Computed values

* trigonal BaAgAlF6 (#149): r2SCAN distance to the next valence band 0.00 eV
* cubic NiZnP (#216): r2SCAN interband ε2 (0.5 eV) 20, interband ε2 (0.75 eV) 5.6, interband ε2 (1 eV) 3.1, interband ε2 (1.25 eV) 2.2, interband ε2 (1.5 eV) 1.7, interband ε2 (2 eV) 5.6
* tetragonal Ta2NbAu2 (#139): r2SCAN plasma frequency 4.11 eV, rms Fermi velocity 4.25 ×10⁵ m/s, resistivity times mean free path 13.0 ×10⁻¹⁶ Ω m², lowest plasma frequency 3.35 eV, highest plasma frequency 4.44 eV, resistivity times mean free path along best axis 11.2 ×10⁻¹⁶ Ω m²
* trigonal Ra3CdGe2O8 (#164): r2SCAN volume 16.7 Å³ per atom
* tetragonal TiRh4Zn2In (#123): r2SCAN elastic constant (C11) 318 GPa, elastic constant (C12) 114 GPa, elastic constant (C13) 157 GPa, elastic constant (C33) 271 GPa, elastic constant (C44) 103 GPa, elastic constant (C66) 72.3 GPa
* tetragonal La2YP3 (#139): r2SCAN+rVV10 sunlight absorbed by an opaque piece 65 %, daylight through a 10 nm film 46 %, width of hyperbolic range 0.00 eV, mean interband ε2 from 800 to 2500 nm 9.1
* Sc2CoPt3Si4 (P-4m2): r2SCAN resistivity times mean free path along worst axis 17.6 ×10⁻¹⁶ Ω m²
* triclinic C26H36Al2Cl6N2 (#2): r2SCAN+rVV10 quadrupole coupling size (Al) 7.03 MHz, highest NQR line (Al) 2.09 MHz
* (H5O2)2(SeO4) (P-421c): r2SCAN+rVV10 mean Bader basin volume (H) 1.5 Å³, mean Bader basin volume (Se) 8.7 Å³, mean Bader basin volume (O) 18.4 Å³
* monoclinic C11H13N2O5PZn (#4): r2SCAN+rVV10 elastic constant (C46) -2.3 GPa
* orthorhombic Na2YVF8 (#65): r2SCAN+U volume 14.0 Å³ per atom
* rhombohedral KSn2(PO4)3 (#148): r2SCAN shifted to the HSE06 gap onset of direct absorption at 1 per μm 6.53 eV, calculated onset above band gap 0.73 eV, onset of direct absorption at 10 per μm 7.01 eV, direct absorption at 589 nm 0.00 per μm, efficiency of an ideal solar cell 0.5 μm thick by direct absorption 0.0 %
* orthorhombic YPdAu2 (#59): r2SCAN elastic constant (C44) 41.8 GPa, elastic constant (C55) 27.7 GPa, elastic constant (C66) 31.9 GPa
* rhombohedral Ba2AlNbO6 (#166): r2SCAN formation energy -3.20 eV per atom
* orthorhombic Sr2Au5Zn5 (#47): r2SCAN nearest neighbours (Au–Zn) 2.66 Å, nearest neighbours (Au–Au) 2.83 Å, nearest neighbours (Sr–Au) 3.13 Å
* K2NiMo2O8 (Cmce): r2SCAN+U mean spins with what they induce (Ni) 2 μB